DFT results

formula & space group & case & method & remark & result \\
\hline
MoSi$_{2}$ & I4/mmm & hafnium on the molybdenum sublattice at the (110) stacking fault, R = 1/4[1$\bar{1}$1] & DFT (r2SCAN) & not checked against measurements & segregation energy at the site closest to the fault plane (negative = bound) -0.238 eV; minimum segregation energy among sites near the fault, negative if attractive -0.239 eV \\
CSi & F$\bar{4}$3m & hydrogen interstitial at a coherent twin boundary (CTB) lying on (111), rotation-type twin, total supercell charge +1 & HSE06 on r2SCAN geometries & not checked against measurements & minimum segregation energy over sites in the planar fault, for the side of the polar fault on which the defect has the lower energy, negative if bound to the fault 0.046 eV; dopant segregation energy at the most favorable site near the fault, taken from the side of the polar fault with the lower dopant energy, negative values meaning segregation is favored -0.008 eV \\
AlN & P6$_{3}$mc & Si replacing Al at the I$_{1}$ fault, (0001) plane,, net charge +1 e & DFT (r2SCAN) & not checked against measurements & dopant segregation energy at the site closest to the fault plane, taken from the side of the polar fault with the lower dopant energy, negative values meaning segregation is favored 0.066 eV; dopant segregation energy at the most favorable site near the fault, taken from the side of the polar fault with the lower dopant energy, negative values meaning segregation is favored 0.005 eV \\
Rh & Fm-3m & Ge on Rh's site at the intrinsic stacking fault on (111) & RPBE on r2SCAN geometries & not checked against measurements & segregation energy at the site closest to the fault plane (negative = bound) -0.101 eV \\
InSb & F$\bar{4}$3m & bismuth replacing antimony at the intrinsic stacking fault on the (111) plane, net charge 0 e & PBEsol on rescaled r2SCAN geometries (VASP) & not checked against measurements & segregation energy at the site closest to the fault plane (negative = bound) -0.002 eV; minimum segregation energy among sites near the fault, negative if attractive -0.005 eV \\
Re & P6$_{3}$/mmc & substitutional Rh solute on the Re site at the (0001) deformation fault (I2) & RPBE on r2SCAN geometries & not checked against measurements & segregation energy at the site closest to the fault plane (negative = bound) 0.193 eV; minimum segregation energy among sites near the fault, negative if attractive -0.010 eV \\
AlRu & Pm$\bar{3}$m & Ge_Al at the (112) APB, displacement vector 1/2[11$\bar{1}$], after lateral displacement from the ideal structure & RPBE on r2SCAN geometries & not checked against measurements & segregation energy at the site closest to the fault plane (negative = bound) 0.067 eV \\
Pt & Fm-3m & In on Pt's site at the coherent twin boundary on (111) & RPBE on r2SCAN geometries & not checked against measurements & segregation energy at the site closest to the fault plane (negative = bound) -0.045 eV; minimum segregation energy among sites near the fault, negative if attractive -0.066 eV \\
AsIn & F$\bar{4}$3m & interstitial Li at the (110) antiphase boundary, laterally displaced from the ideal structure, net charge +1 e (e > 0) & PBEsol on r2SCAN geometries & not checked against measurements & defect–fault interaction energy at the energetically preferred fault site, negative if attractive 0.133 eV; minimum segregation energy among sites near the fault, negative if attractive -0.027 eV \\
Si & Fd$\bar{3}$m & bismuth replacing silicon at the intrinsic stacking fault on the (111) plane, net charge +1 e & HSE06 on r2SCAN geometries (VASP) & not checked against measurements & segregation energy at the site closest to the fault plane (negative = bound) -0.055 eV \\
Ta & Im$\bar{3}$m & substitutional Hf on the Ta site at the maximum of the generalized stacking fault energy (GSFE) curve for 1/2[1$\bar{1}$1] slip on the (110) plane & DFT (r2SCAN) & not checked against measurements & segregation energy at the site closest to the fault plane (negative = bound) -0.210 eV; change in fault energy per 1% of sites, estimated for a dilute random solid solution -8.5 mJ/m² \\
Ag & Fm$\bar{3}$m & antimony replacing silver at the intrinsic stacking fault on the (111) plane & PBEsol on rescaled r2SCAN geometries (VASP) & not checked against measurements & segregation energy at the site closest to the fault plane (negative = bound) -0.083 eV \\
Ge & Fd$\bar{3}$m & thallium replacing germanium at the intrinsic stacking fault on the (111) plane, net charge -1 e & r2SCAN (VASP) & not checked against measurements & segregation energy at the site closest to the fault plane (negative = bound) -0.036 eV \\
one magnesium atom incorporated in delta-phase Ni$_{2}$Si at the silicon lattice site 0.6 Å below the (100) surface terminated by nickel & - & unit cell with b < a < c & RPBE on rescaled rev-vdW-DF2 geometries & the same calculation in rev-vdW-DF2 missed its lab check on pure metals & impurity segregation energy, E(this site) − E(same site type 3.5 Å deep) -0.01 eV \\
Ru & P6$_{3}$/mmc & substitutional Se on the Ru site at the maximum of the generalized stacking fault energy (GSFE) curve for 1/3[$\bar{1}$2$\bar{1}$0] slip on the (10$\bar{1}$0) plane & DFT (r2SCAN) & not checked against measurements & segregation energy at the site closest to the fault plane (negative = bound) -1.003 eV \\
GaN & P6$_{3}$mc & vacant nitrogen site at a basal (0001) fault of type I1, net charge +1 e & DFT (r2SCAN) & not checked against measurements & dopant segregation energy at the site closest to the fault plane, taken from the side of the polar fault with the lower dopant energy, negative values meaning segregation is favored 0.035 eV; dopant segregation energy at the most favorable site near the fault, taken from the side of the polar fault with the lower dopant energy, negative values meaning segregation is favored -0.001 eV \\
Ir & Fm$\bar{3}$m & substitutional Pb on the Ir site at the maximum of the generalized stacking fault energy (GSFE) curve for 1/6[11$\bar{2}$] slip on the (111) plane & PBEsol on r2SCAN geometries & not checked against measurements & segregation energy at the site closest to the fault plane (negative = bound) -0.467 eV \\
Ti substituting for one Si atom at a depth of 2.7 Å in Si-terminated IrSi(011) & - & unit cell with b < a < c & BEEF-vdW on rescaled rev-vdW-DF2 geometries & the same calculation in rev-vdW-DF2 missed its lab check on pure metals; reference state: a whole plane shifted sideways, so it may depend on the slab's size & impurity segregation energy, E(this site) − E(same site type 4.5 Å deep) -0.50 eV \\
one As atom filling a single Ni vacancy 1.4 Å beneath the Al-terminated (100) facet of NiAl & - & - & r2SCAN+rVV10 on rescaled rev-vdW-DF2 geometries & the same calculation in rev-vdW-DF2 missed its lab check on pure metals; metastable, as the impurity lies over 1 eV lower away from the site & impurity segregation energy, E(this site) − E(same site type 4.3 Å deep) -0.28 eV \\
(100) face of molybdenum with one gallium atom incorporated substitutionally in its first atomic layer & - & - & BEEF-vdW on rescaled rev-vdW-DF2 geometries & the same calculation in rev-vdW-DF2 missed its lab check on pure metals; reference state: run without spin, though it may be magnetic & impurity segregation energy, E(this site) − E(same site type 4.6 Å deep) -1.95 eV \\
Cu & Fm$\bar{3}$m & substitutional La on the Cu site at the maximum of the generalized stacking fault energy (GSFE) curve for 1/2[1$\bar{1}$0] slip on the (110) plane & PBEsol on r2SCAN geometries & not checked against measurements; the reference site may not be converged & segregation energy at the site closest to the fault plane (negative = bound) -0.935 eV \\
Au & Fm$\bar{3}$m & aluminum replacing gold at the intrinsic stacking fault on the (111) plane & r2SCAN (VASP) & not checked against measurements & segregation energy at the site closest to the fault plane (negative = bound) -0.027 eV \\
one B atom filling a single Nb vacancy 0.7 Å beneath the Si-terminated (10$\bar{1}$2) facet of NbSi$_{2}$ & - & optimized geometry has B off its nominal site & BEEF-vdW on rescaled rev-vdW-DF2 geometries & the same calculation in rev-vdW-DF2 missed its lab check on pure metals; metastable, as the impurity lies over 1 eV lower away from the site; reference state: metastable, as the impurity lies lower away from the site & impurity segregation energy, E(this site) − E(same site type 4.1 Å deep) -1.76 eV \\
Al & Fm-3m & Zr on Al's site at the top of the slip by 1/6[11-2] on (111) & DFT (r2SCAN) & not checked against measurements & segregation energy at the site closest to the fault plane (negative = bound) -0.253 eV; change in fault energy per 1% of sites, estimated for a dilute random solid solution -13.2 mJ/m² \\